Simulation summary

NH3 adsorbate on Si(111) with a complete Si–Cl termination layer (undissociated, 0.87 molecules/nm²) was studied in r2SCAN+rVV10, where its d_min(N_ads···Cl_surf), nonbonded equals 3.25 Å and its largest change in nitrogen-hydrogen bond length on adsorption equals 0.001 Å.
Within LAK on r2SCAN geometries, an O atom (bonded to 3 In and 1 Zn at 1.94 to 2.31 Å) in amorphous In-Ga-Zn oxide (In:Ga:Zn = 5:1:3) (defect-free, quenched sample 1) (remark: such values missed their lab check; a learned potential made the glass) is found to have a ¹⁷O quadrupole coupling C_Q (eQV_zz/h) of 2.60 MHz.
Within rev-vdW-DF2, the surface reaction C2H2(ads) + O(ads) → CHC(ads) + OH(ads) on Mo(321) (remark: not checked against measurements) is found to have a reaction energy with each species adsorbed separately of 0.47 eV.
an O-vacancy complex with 2 N in place of 2 neighboring O, near the interface between amorphous HfO2 and the amorphous InGaZn4O7 beneath it (depth in a-HfO2 = 0.2 Å, relative to interface 1) was studied in HSE06 (remark: one site in one model; the defect moves or rebonds away from this site; a lower structure may be missing; not checked against measurements), where its passivation reaction energy (negative if exothermic) exchanging atoms with N2 molecules and O2 molecules, Fermi level at mid-gap of amorphous InGaZn4O7 equals 5.38 eV.